We ran r2SCAN+rVV10 on ordered K2CuSb0.5As0.5 in Amm2, No. 38 and found that its energy separation between the two highest valence bands is 0.24 eV.

When GdCI in C2/m is calculated with r2SCAN+rVV10, the I-site Vzz is 6.93 ×10²¹ V/m², the ηQ(I) is 0.24, the I quadrupolar coupling magnitude is 115 MHz and the highest nuclear quadrupole resonance frequency of iodine is 34.2 MHz.

We ran r2SCAN+rVV10 on La4BiSb2Se in P2/m, No. 10 and found that its formation enthalpy is -1.65 eV atom⁻¹.

When Ba2BiSbSe5 in Cmc21 is calculated with HSE06, the calculated band gap is 0.24 eV.

When Hf2CuSb3 in P-4m2, No. 115 is calculated with r2SCAN, the imaginary dielectric function ε2 (interband only) at 0.5 eV is 31, the imaginary dielectric function ε2 (interband only) at 0.75 eV is 28, the imaginary dielectric function ε2 (interband only) at 1 eV is 29, the imaginary dielectric function ε2 (interband only) at 1.25 eV is 20, the imaginary dielectric function ε2 (interband only) at 1.5 eV is 19 and the imaginary dielectric function ε2 (interband only) at 2 eV is 16.

We ran r2SCAN on Sc3Ag4Ga2 in C2/m, No. 12 and found that its mean atomic volume is 18.7 Å3/atom.

When PdIn6Ga2O8 in Fm-3m is calculated with r2SCAN, the average net Bader charge per Pd atom is -1.14 e, the average net Bader charge per In atom is 1.32 e, the average net Bader charge per Ga atom is 1.90 e and the average net Bader charge per O atom is -1.32 e.

When AgCuAl2Se4 in I-42m, No. 121 is calculated with r2SCAN shifted to the HSE06 gap, the long-wavelength refractive index is 2.49, the optical permittivity ε_opt is 6.19, the n at 589 nm is 2.67, the long-wavelength birefringence is 0.069, the birefringence Δn at 589 nm is 0.125 and the energy at which direct absorption first reaches 1 per micrometre is 1.80 eV.

When C17H13BrN4O2S in P-1, No. 2 is calculated with r2SCAN+rVV10, the E above hull is 257 meV atom⁻¹, the cohesive energy is 5.11 eV atom⁻¹ and the mass density is 1.80 g cm⁻³.

We ran r2SCAN on SrPdCuZn2 in Imm2 and found that its mean atomic volume is 19.3 Å3/atom.

We ran r2SCAN on HfFeIn5 in P4/mmm, No. 123 and found that its volume dependence of the magnetic moment, ∂ln m/∂ln V is 1.08 and its bulk modulus of elasticity is 79.3 GPa.

We ran r2SCAN+rVV10 on C13H13BrO3S in P-1, No. 2 and found that its average net Bader charge per C atom is 0.18 e, its average net Bader charge per H atom is 0.10 e, its average net Bader charge per O atom is -1.21 e, its average net Bader charge per S atom is 0.08 e and its average net Bader charge per Br atom is -0.10 e.

When Nb4AuGaC2 in P-6m2 is calculated with r2SCAN, the rigidity modulus is 100 GPa, the Young's modulus (Y) is 258 GPa, the Poisson's coefficient ν is 0.28, the mass density is 9.34 g cm⁻³, the bulk modulus of elasticity is 199 GPa and the universal elastic anisotropy index is 0.07.

We ran r2SCAN on ScZrRu in Cmcm and found that its unscreened plasma frequency is 4.06 eV, its root-mean-square Fermi velocity is 4.27 ×10⁵ m/s, its ρ0λ product is 13.7 ×10⁻¹⁶ Ω m², its lowest plasma frequency ωp is 3.56 eV, its highest plasma frequency ωp in any direction is 4.42 eV and its ρλ product along the best axis is 11.7 ×10⁻¹⁶ Ω m².

We ran r2SCAN on Ti3RhC in Imma, No. 74 and found that its mean imaginary part of the interband dielectric function from 800 to 2500 nm is 28.

We ran r2SCAN+rVV10 on Li3Mg5PbSb3 in R3m, No. 160 and found that its electron effective mass is 0.30 m_e.

We ran r2SCAN on SrNiP2 in Cmcm, No. 63 and found that its CIELAB lightness L* is 72, its color coordinate a* is 2, its yellowness (b*) is 8 and its metric chroma C*ab is 9.

We ran r2SCAN on LiFe6Ge5 in R-3m, No. 166 and found that its optical absorption per unit volume of a small spherical particle in water between 400 and 700 nm is 14 μm²/μm³ and its optical absorption per unit volume of a small spherical particle in water between 700 and 1350 nm is 4.8 μm²/μm³.

When YbPdGe2 in Immm, No. 71 is calculated with r2SCAN, the reflectance at 450 nm is 48 %, the reflectance at 550 nm is 52 %, the reflectance at 633 nm is 54 % and the reflectance at 650 nm is 54 %.

When La2YScS6 in P21/c, No. 14 is calculated with r2SCAN, the average QTAIM atomic volume of La is 21.3 Å^3, the average QTAIM atomic volume of Y is 14.0 Å^3, the average QTAIM atomic volume of Sc is 10.0 Å^3 and the average QTAIM atomic volume of S is 29.1 Å^3.

When BaLaPt2 in R-3m is calculated with r2SCAN, the average net Bader charge per Ba atom is 1.24 e, the average net Bader charge per La atom is 1.60 e and the average net Bader charge per Pt atom is -1.42 e.

We ran r2SCAN on LaMgZn2 in P63/mmc, No. 194 and found that its La-site Vzz is 2.49 ×10²¹ V/m², its ηQ(La) is 0.00, its La quadrupolar coupling magnitude is 12.4 MHz, its highest nuclear quadrupole resonance frequency of lanthanum is 2.65 MHz, its Mg-site Vzz is 1.36 ×10²¹ V/m² and its ηQ(Mg) is 0.00.

When MnGaAlSe4 in I-4, No. 82 is calculated with r2SCAN+rVV10, the rigidity modulus is 21.9 GPa, the Young's modulus (Y) is 55.9 GPa, the Poisson's coefficient ν is 0.28, the mass density is 4.50 g cm⁻³, the bulk modulus of elasticity is 41.7 GPa and the universal elastic anisotropy index is 1.1.

When Sr2AuGeSi2 in Fmmm, No. 69 is calculated with r2SCAN, the shortest Si–Si bond length is 2.35 Å, the shortest Au–Si distance is 2.43 Å, the shortest Ge–Si distance is 2.43 Å and the shortest Sr–Ge distance is 3.32 Å.

We ran r2SCAN+rVV10 on C6H6N2O2 in P21/c, No. 14 and found that its hole effective mass at 11° from the a axis is 3.4 m_e, its hole effective mass along [010] is 5.0 m_e and its hole effective mass mh* at 11° from the (001) normal is 6.8 m_e.

We ran r2SCAN on NbSi in Cmcm and found that its ρλ along the worst axis is 14.1 ×10⁻¹⁶ Ω m².

When La6IrPd5 in Immm, No. 71 is calculated with r2SCAN, the CIELAB lightness L* is 77, the color coordinate a* is -5, the yellowness (b*) is 2 and the metric chroma C*ab is 5.

We ran HSE06 on Nb4P2S21 in C2, No. 5 and found that its calculated band gap is 2.17 eV.

When FrMnCl3 in P63/mmc, No. 194 is calculated with HSE06, the calculated minimum vertical gap between the valence and conduction bands is 5.39 eV and the calculated Eg^SOC is 5.34 eV.

When Sc2Cu2In in P4/mbm, No. 127 is calculated with r2SCAN, the imaginary dielectric function ε2 (interband only) at 3 eV is 9.3 and the imaginary dielectric function ε2 (interband only) at 5 eV is 8.2.

When Eu2GeMoO8 in I-4, No. 82 is calculated with r2SCAN, the Ge-site Vzz is 2.62 ×10²¹ V/m², the ηQ(Ge) is 0.00, the Ge quadrupolar coupling magnitude is 12.4 MHz, the highest nuclear quadrupole resonance frequency of germanium is 2.07 MHz, the Mo-site Vzz is 10.6 ×10²¹ V/m² and the ηQ(Mo) is 0.00.

When Ba3CeCrS6 in R-3c is calculated with r2SCAN+rVV10 shifted to the HSE06 gap, the ordinary index no at 589 nm (E ⊥ c) is 2.27 and the nc(589 nm) is 2.46.